monoclinic LaCoAg (C2/m, #12) by DFT-r2SCAN => atomic volume 21.8 Å3/atom
orthorhombic PuNiIr (Imma, #74) by DFT-r2SCAN => width of the photon-energy range with hyperbolic dispersion 0.00 eV, mean imaginary dielectric constant ε₂ due to interband transitions at wavelengths of 800 to 2500 nm 57
triclinic C₁₂H₁₁NO₃S₂ (P-1, #2) by r2SCAN+rVV10 => ΔE(VB1–VB2) 0.03 eV
triclinic Pm₆CoBr₁₀ (P-1, #2) by r2SCAN+rVV10 => atomic volume 32.3 Å3/atom
tetragonal BaPdAuGa₂ (P4/nmm, #129) by DFT-r2SCAN => 5p orbital population per Ba atom (occupied states) 5.9, centroid of the occupied Ba 5p PDOS (E_F = 0) -13.47 eV, 4d orbital population per Pd atom (occupied states) 9.4, centroid of the occupied Pd 4d PDOS (E_F = 0) -3.21 eV, 5d orbital population per Au atom (occupied states) 9.6, centroid of the occupied Au 5d PDOS (E_F = 0) -4.92 eV
monoclinic C₆H₁₀CdCl₄N₂ (P2₁/c, #14) by r2SCAN+rVV10 => E_form -0.46 eV/atom
orthorhombic PbYCuSe₂S (Cmcm, #63) by DFT-r2SCAN => calculated lowest direct energy gap with spin–orbit effects 1.61 eV
Ba4AgSb3O12 (Im-3m) by DFT-r2SCAN => ΔE_hull 0.0 meV/atom, cohesive energy (E_coh) 4.83 eV/atom, crystallographic density D_x 6.90 g/cm³, ΔH_f (incl. SOC) -2.185 eV/atom
trigonal CsGaZrBr₆ (P-31c, #163) by r2SCAN+rVV10 => atomic volume 40.3 Å3/atom
Cu2Co3MnO8 (P4332) by r2SCAN+U (remark: One compound that might be among its lowest competing phases, Cu5Co19O32 (structure by analogy, space group R3m, with 56 atoms in its primitive cell), went uncalculated, so the energy above the hull may be too low) => ΔE_hull 33 meV/atom
monoclinic Sc₂Pd₄Zn₃ (C2/m, #12) by DFT-r2SCAN => interband ε_2 at 3 eV 11, interband ε_2 at 5 eV 8.3
cubic Lu₃Ni₅O₁₂ (Ia-3d, #230) by r2SCAN+U => principal component of the electric field gradient at the lutetium site 15.0 ×10²¹ V/m², electric field gradient asymmetry η at the lutetium nucleus 0.33, Lu quadrupolar coupling constant C_Q (absolute value) 1268 MHz, max. NQR freq. (Lu) 269 MHz, principal component of the electric field gradient at the oxygen site 8.79 ×10²¹ V/m², electric field gradient asymmetry η at the oxygen nucleus 0.63
monoclinic C₁₀H₁₀N₂ (P2₁, #4) by r2SCAN+rVV10 => E_form 0.00 eV/atom
tetragonal Cs₂SrU₂S₇ (I4/mmm, #139) by r2SCAN+rVV10 => m_e* (DOS) 11 m_e, 300 K effective density of conduction-band states N_C 9.1e+20 cm^-3, separation between the lowest conduction band and the next one of the same spin 0.00 eV, m_dh* 27 m_e, valence-band effective DOS at 300 K 3.5e+21 cm^-3, energy separation to the next valence band of the same spin 0.00 eV
tetragonal Sr₂MnPd₃Sb₄ (P-4m2, #115), Sb-121 Mossbauer data by DFT-r2SCAN => site-averaged isomer shift δ_IS (rel. to InSb) 0.46 mm/s
tetragonal SrCa₂GeN (P4/mmm, #123) by DFT-r2SCAN => calculated energy gap 0.00 eV
monoclinic Rb₂NpSbTe₄ (P2/m, #10) by r2SCAN+rVV10 => electron effective mass m* 0.27 m_e
cubic MnIr₂Zn (Fm-3m, #225) by DFT-r2SCAN => ω_p 4.20 eV, RMS Fermi velocity 4.17 ×10⁵ m/s, product of electrical resistivity ρ and carrier mean free path λ 12.4 ×10⁻¹⁶ Ω m²
tetragonal MgAu₂Zn₄ (P4₂/mnm, #136) by DFT-r2SCAN => atomic volume 16.7 Å3/atom
Tl3ZrSb3S8 (R-3m) by r2SCAN+rVV10 => m_n* parallel to the (001) plane 0.21 m_e, electron effective mass along the c axis 0.19 m_e
trigonal GdCu₃(OH)₆Cl₃ (P-3m1, #164) by DFT-r2SCAN => net magnetic moment μ 0.00 μ_B/atom
tetragonal KAuI₂Br (I4/mmm, #139) by r2SCAN+rVV10 => ΔE_hull 54 meV/atom, cohesive energy (E_coh) 2.59 eV/atom, crystallographic density D_x 5.16 g/cm³, ΔH_f (incl. SOC) -0.751 eV/atom
CuAs2Se (P3m1) by r2SCAN+rVV10 => centroid of the occupied Se 4p PDOS (E_F = 0) -3.03 eV
cubic TaIrCuAl (F-43m, #216) by DFT-HSE06 => calculated energy gap 0.74 eV